Calculated properties

dissociation of adsorbed MoO2Cl2 into adsorbed MoO2Cl and Cl on B-precovered Mo(321) (16.2 B atoms per nm²), surface cell area 1.11 nm² by rev-vdW-DF2 (remark: the barrier may be far too high, as the path may not begin at the reactant's lowest pose; the search may have missed a lower arrangement of the layer) -> Mo-Cl distance in the transition state (breaking bond) 3.23 Å, magnitude of the transition state's imaginary frequency (rigid slab) 102 cm-1, net Bader charge on the adsorbate in the transition state -1.36 e, zero-point correction to the forward barrier -0.02 eV